Calculated properties

- a Ge dangling bond (backed by two Si and one Ge) near the interface of SiO2 on relaxed Si0.75Ge0.25(001), 0.9 Å into the Si0.75Ge0.25 from interface 1, total charge +1, reaction: Ge-H → bare Ge + H in a nearby bond: r2SCAN meta-GGA (remark: one path at one site in one model; the products have a lower arrangement; the same calculation in HSE06 missed its lab check) reverse barrier 0.30 eV
- a-InZnO (In:Zn = 1:1), O atom (neighbours Zn at 1.95 Å (which has 4 O), Zn at 1.96 Å (4 O), In at 2.10 Å (3 O), In at 2.51 Å (5 O); 2.86 Å from the defect) at an O vacancy (charge 0; the missing O was bonded to 1 In and 2 Zn; nearest metals In at 1.2 Å, Zn at 1.8 Å, Zn at 1.8 Å, In at 3.4 Å and Zn at 3.5 Å): LAK ΔSCF on r2SCAN geometries (remark: not checked against measurements; a learned potential made the glass) core-level O 1s binding-energy shift (relative to its element's mean in the defect-free film) 0.03 eV
- cubic ordered Ga0.25Al0.75P (P-43m), Co incorporated on the Ga sublattice, ordered alloy: HSE06 hybrid DFT (remark: less sure for a partly filled d or f shell; a charge may not be stable; this method missed its lab check) transition level above valence band (+1/0) 0.05 eV, transition level below conduction band (+1/0) 2.26 eV
- O2 on pristine WC(0001) with an outermost W layer, coverage 1.14 per nm², reacted: split into 2 × O (on W), 1 O-O bond opened: vdW-DF2 (remark: the same calculation in r2SCAN+rVV10 missed its lab check; other products may be lower) reactive adsorption energy from the gas (negative if exothermic) -9.27 eV
- bare (10-10) surface of GaN, ordered monolayer of the carboxylic acid C13H26O2 (R-COOH → RCOO* + H*, R = dodecyl, H* on a surface anion), 3.04 × 10¹⁴ molecules/cm², 1 per cell: BEEF-vdW on rev-vdW-DF2 geometries (remark: this kind of calculation missed its lab check; such changes were mostly too negative) change in work function on coating (the step in the vacuum level, with no band bending) -1.17 eV
- silicon dangling bond with two Si neighbors and one O neighbor, near the interface between Si(001) and HfSiO4, 0.7 Å into the Si from interface 1, the upper (001) face of Si against HfSiO4, total charge +1, reaction: Si-H → bare Si + H in a nearby bond: HSE06 + transition-state theory with a kT/h prefactor (remark: one path at one site in one model; this method missed its lab check) log10 of the zero-point-corrected reverse rate per second (at 125 °C) 3.7, log10 of the zero-point-corrected reverse rate per second (at 400 °C) 7.7
- Si(111), with one H on each top Si atom, after 5.2 exchanges per nm² of H for Br, one impact of a neutral 25 eV Ar atom, incident along the normal, on a line that passes 0.73 Å from Br 2.2 Å above the top and 0.72 Å from Si at the top, slab at 0 K: r2SCAN molecular dynamics (remark: not checked against measurements; one trajectory, not a mean) number of the slab's bonds left broken (between the atoms that remain, after relaxing) 3, number of new bonds in the slab (between the atoms that remain, after relaxing) 3
- MgO(100) with 2 F substituted for each O at 0.7 per nm², from the bare surface, recoil ejection of F from the surface, F recoil perpendicular to and away from the surface, site 1.86 Å below the outermost atom, 5 F–Mg surface bonds, cell area 1.41 nm², 0 K: RPBE on r2SCAN geometries (remark: not checked against measurements) frozen-atom removal energy (to take neutral F far away with every atom frozen) 6.74 eV
- InGaZnO4 (space group R3m) doped with 1.4×10²¹ cm⁻³ Y on 11.1% of the Zn sites, crystalline, separate Ga and Zn layers, periodic dopants (q = 0), undoped r2SCAN cell, w/o SOC: HSE06 on r2SCAN geometries (remark: this method missed its lab check) rise of the absorption edge (undoped host with as many electrons in rigid bands) 1.341 eV, optical effective mass (undoped host with as many electrons in rigid bands) 0.455 m_e, unscreened plasma energy (undoped host with as many electrons in rigid bands) 2.03 eV
- antimonselite (Sb2Se3), Hf incorporated on the Sb sublattice, substitutional on Wyckoff letter c (multiplicity 4), selenium coordination number 5, mean neighbour distance 2.84 Å: DD-RSH-CAM (remark: this method missed its lab check) highest stable charge 1 e, lowest stable charge -1 e
- a-InGaO (In:Ga = 2:1), O atom (bonded to 3 In and 1 Ga; 3.24 Å from the defect) at an O vacancy holding one H (charge -1; as H on metal; the missing O was bonded to 2 In and 1 Ga; nearest metals Ga at 1.8 Å, In at 2.0 Å, In at 2.4 Å, In at 3.4 Å and In at 3.5 Å): r2SCAN meta-GGA (remark: such values missed their lab check; a learned potential made the glass; it may ionize in a larger cell; metals trap two of the electrons, and in HSE06 such forms are almost never as stable as charge +1; includes a lasting rearrangement of the glass) quadrupole coupling C_Q of ¹⁷O 4.15 MHz, field-gradient asymmetry η 0.70
- amorphous indium gallium zinc oxide with an atomic ratio of In:Ga:Zn = 2:1:3, In atom (bonded to 6 O at 2.12 to 2.38 Å), defect-free quenched configuration #6: HSE06 on r2SCAN geometries (remark: such values missed their lab check, which had only other elements; a learned potential made the glass) quadrupole coupling C_Q of ¹¹⁵In 183 MHz
- clean Mo(110) surface after addition of 7.2 N/nm², recoil ejection of N from the surface, 6.784 eV primary knock-on atom N in the topmost position, 3 N–Mo bonds to the slab, directed along the normal toward vacuum, 0.84 nm² cell, 0 K, one simulation: r2SCAN molecular dynamics force pulling the N back (at 5.86 fs) 6.09 eV/Å, force pulling the N back (at 13.96 fs) 3.59 eV/Å, force pulling the N back (at 27.21 fs) 1.15 eV/Å, force pulling the N back (at 44.06 fs) 0.44 eV/Å, force pulling the N back (at 69.32 fs) 0.12 eV/Å
- rutile SnO2 (P42/mnm), Y on Sn's site, charge +1, spin 1, about C2v symmetry: PBEsol on HSE06 geometries (remark: not a gapped ground state in this method) net spin on all the O atoms 2.06 electrons, net spin on all the Sn atoms -0.05 electrons, net spin on all the Y atoms -0.01 electrons
- surface dissociation step Al(C2H5)2I* + * → Al(C2H5)2* + I* on Al/Sc-terminated Al3Sc(111): harmonic transition-state theory on RPBE//rev-vdW-DF2 (remark: no saddle, as the path falls straight to the products) log10 of the reaction probability per collision from the gas (300 °C) -0.4
- interstitial O near the interface of Al2O3 on cation-terminated In0.5Ga0.5As(001), 0.7 Å into the In0.5Ga0.5As from interface 2, the lower cation-terminated (001) face of In0.5Ga0.5As against Al2O3, bonded to 1 As + 1 In at charge +2, bonded to 1 Al + 1 Ga + 1 In at charge -2: HISS (remark: one site in one model; includes a wider rearrangement of the stack; the defect moves or rebonds away from this site; a charge may be bound only by the small cell; its depth differs with its charge; the same calculation in HSE06 missed its lab check) transition level above valence band of In0.5Ga0.5As (0/-2) 0.75 eV
- amorphous Si3N4 with 4.3 NH2 and 4.3 NH per nm², etch step (*N)3SiF + HF(g) → (*N)2SiF2 + *NH (HF breaking the Si-N back bond, with a neighbouring group of the surface as the proton's relay), at the Si that starts bonded to F at 1.61, N at 1.74, N at 1.74 and N at 1.75 Å, whose 1.74 Å bond breaks, 1.16 nm² cell: r2SCAN+rVV10 (remark: not checked against measurements; its edge-sharing tetrahedra may be unusually reactive; one patch of a glass that a learned potential made; one site of one small amorphous model; the surface is metastable, as it has a lower form) reaction energy (from the separated reactants to the product) -1.23 eV
- a-InGaZnO4 at a low density of 5.24 g/cm³, In atom (bonded to 6 O; 3.35 Å from the defect) at an O vacancy holding one H (charge -1; as H on metal; the missing O was bonded to 2 In and 1 Zn; nearest metals In at 1.5 Å, In at 1.8 Å, Zn at 2.1 Å, Ga at 3.3 Å and Zn at 3.5 Å): r2SCAN meta-GGA (remark: not checked against measurements; a learned potential made the glass; it may ionize in a larger cell; metals trap two of the electrons, and in HSE06 such forms are almost never as stable as charge +1; without the cell's charged background, about 0.2 eV higher per unit of positive charge; with the core hole its sign may differ) initial-state In 1s binding-energy shift (relative to its element's mean in the defect-free film) -0.11 eV, initial-state In 1s binding-energy shift (relative to the same atom without the defect) 0.03 eV
- Sn–O bond cleavage in Sn(CH3)2(OH)-OSn(OH)2CH3 (tin-oxo photoresist cluster model) by HF in aqueous solution, 3 added explicit waters, c(etchant) = 1 mol/L, via initial addition of the new group to the metal: r2SCAN-D4/SMD//B3LYP-D4 (remark: this method missed its lab check; includes the metal's uptake of water; the metal may hold too few waters; forms with a further bridge, which can be much lower, were left out) Gibbs energy of the reactant complex relative to the separated reactants (25 °C) -24.5 kJ/mol, Gibbs energy of the first transition state relative to the separated reactants (Sn-F forms and 3 H transfers, 25 °C) -10.4 kJ/mol, Gibbs energy of the first intermediate relative to the separated reactants (with the bond whole and a new group other than water on the metal, 25 °C) -39.5 kJ/mol, Gibbs energy of the second transition state relative to the separated reactants (2 H transfers, 25 °C) -27.8 kJ/mol, Gibbs energy of the second intermediate relative to the separated reactants (with the bond whole and a new group other than water on the metal, 25 °C) -42.2 kJ/mol, Gibbs energy of the product complex relative to the separated reactants (25 °C) -29.4 kJ/mol
- 4H-SiC (P63mc), O on C's site next to Ti on Si's site, 4H polytype, charge +1, spin 1/2, on the hexagonal site of C and the quasi-cubic site of Si, about Cs symmetry, nucleus: C with 3 Si at 1.85 to 1.86 Å and 1 Ti at 2.14 Å, 2.14 Å from the atom with the most spin: DD-PBE0 on HSE06 geometries isotropic ¹³C hyperfine coupling a -15.7 MHz, axial ¹³C hyperfine coupling b (A∥ = a + 2b) -0.83 MHz, net spin on the atom (in its Voronoi cell) 0.014 electrons
- amorphous La2Si2O7, reaction Si-O + HF → Si-F + H-O of one molecule with one Si-O bond, at one 1.66 Å bond picked as typical, with the attacked Si bonded to 4 O, and the leaving O to 2 Si at an angle of 118° to the bond: transition-state theory on r2SCAN+rVV10 (remark: not checked against measurements; a learned potential made the glass; other bonds change too; may be several orders of magnitude too high; the search is unsure in glasses with a metal; the highest of 2 saddles; includes the molecule's move from another atom, where it may react more easily; rough, as the saddle's unstable mode wasn't resolved; the attacked bond doesn't fully break; no tunnelling or back reaction) log10 of the rate constant in s⁻¹ (once the molecule is beside the bond, 25 °C) 3.7
- near-interface C_O in an a-HfO2/a-InGa3Zn2O8 stack, 6.8 Å into the a-InGa3Zn2O8 from interface 2: HSE06 hybrid DFT (remark: one site in one model; shallow levels aren't counted; the defect moves or rebonds away from this site) stable charge across the gap of amorphous InGa3Zn2O8 6 e
- F-43m BP with [Cd_B] = 1.3×10²¹ cm⁻³ (3.12% of B sites), periodic dopants in charge state q = 0, undoped lattice parameters from r2SCAN, w/o SOC: HSE06 on r2SCAN geometries (remark: not checked against measurements) calculated band gap of the undoped host 1.961 eV
- orthorhombic ZrSi2 (Cmcm), diffusion of interstitial Au, c < a < b setting: RPBE on r2SCAN geometries (remark: not checked against measurements) migration barrier (along [100]) 1.44 eV, migration barrier (within the (010) plane) 1.60 eV, upper bound on the migration barrier (in all three dimensions) 3.56 eV, solution energy at the highest saddle (against bulk Au) 3.42 eV
- Ni(C2H5)Cl(ads) on NiAl(100) with Al termination: RPBE//rev-vdW-DF2 (remark: the same calculation in rev-vdW-DF2 missed its lab check) formation energy (against Ni(s), CH4(g), HCl(g) and H2(g)) -0.70 eV
- surface-hydroxylated anatase TiO2(001) (4.7 OH_t/nm²), N atom (in C9H24N3Ti; bonded to 2 C and Ti; one of 3 alike) of the adsorbed product of the step O-H* + Ti(NEtMe)4 → O-Ti(NEtMe)3* + HNEtMe, adsorbate coverage of 0.78 per nm²: r2SCAN+rVV10 (remark: the real surface's full reconstruction is left out; the product may have lower forms) shortest bond length N-C 1.44 Å, longest bond length N-C 1.46 Å, bond length N-Ti 1.88 Å, height above the adsorbate-free surface's top heavy atom 2.4 Å
- a shorted capacitor of polar (Pca21) Hf0.5Zr0.5O2 (111) between Rh(111) electrodes, 6 cation planes thick, ordered alloy, fcc Rh strained to fit the film, abrupt single-domain model, polarization counted from cubic fluorite, with 1/2 F added for each outermost cation at its top interface, at the bottom electrode: TASK on r2SCAN+rVV10 geometries (remark: the same calculation in r2SCAN+rVV10 missed its lab check; rough, as the potential in the film isn't linear; includes any change in the interface's bonding) change in the electron barrier on polarization switching (pointing away from the electrode minus toward it) 0.06 eV
- ordered Hf0.5Zr0.5O2 (Pc), pair made of the H interstitial and Sc incorporated on the Hf sublattice, polar orthorhombic phase, Hf and Zr in alternate (001) planes, charge +1, spin 1/2, about C1 symmetry, nucleus: Zr with 7 O at 2.02 to 2.28 Å, 2.28 Å from the atom with the most spin: PBEsol on HSE06 geometries quadrupole coupling eQVzz/h of ⁹¹Zr -30.7 MHz, net spin on the atom (in its Voronoi cell) -0.007 electrons
- gaseous BF3(NHMe2), name: (dimethylamine)trifluoroboron: G0W0@ωB97X-D3(BJ)//ωB97X-D3(BJ) binding energy of occupied level 7 (counted from the highest, with levels of like energy grouped) 15.4 eV, binding energy of occupied level 8 (counted from the highest, with levels of like energy grouped) 15.6 eV, binding energy of occupied level 9 (counted from the highest, with levels of like energy grouped) 16.7 eV, binding energy of occupied level 10 (counted from the highest, with levels of like energy grouped) 17.3 eV, binding energy of occupied level 11 (counted from the highest, with levels of like energy grouped) 17.5 eV, binding energy of occupied level 12 (counted from the highest, with levels of like energy grouped) 18.1 eV
- bare θ-TaN(0001), ending in Ta, surface Ta atom (bonded to 3 N, and to Si and Cl of the adsorbate; level with the adsorbate-free surface's top heavy atom) beside reacted SiMe3Cl (split into C2H6Si (on Ta), CH3 (on Ta) and Cl (on Ta)), adsorbate coverage of 1.12 per nm²: RPBE ΔSCF on r2SCAN+rVV10 geometries (remark: its lab check passed, but had no case like this; the surface is metastable, as it has a lower form; other products may be lower) core-level Ta 4f7/2 binding-energy shift (relative to the substrate's own line) -0.73 eV
- a-GaZnO (Ga:Zn = 1:5), Zn atom (bonded to 5 O and 1 H; to 5 O without the defect; 2.05 Å from the defect) at an O vacancy with one H 2.4 Å away (charge -1; as H on metal; the missing O was bonded to 4 Zn; the metals nearest to the vacant site are Zn at 1.6 Å, Zn at 1.6 Å, Zn at 1.8 Å, Zn at 2.3 Å and Zn at 3.2 Å): HSE06 on r2SCAN geometries (remark: such values missed their lab check; a learned potential made the glass; the structure isn't a minimum in HSE06; it may ionize in a larger cell; metals trap two of the electrons, and in HSE06 such forms are almost never as stable as charge +1; the sign means little, as η is near 1) quadrupole coupling C_Q of ⁶⁷Zn 10.0 MHz
- zinc-blende ZnS (F-43m), Se on S's site, with the pure elements as reservoirs: HSE06 hybrid DFT (remark: not checked against measurements) formation energy with Fermi level in mid gap 0.33 eV, most stable charge with Fermi level in mid gap 0.00 e, formation energy with Fermi level at valence band top (charge 0) 0.33 eV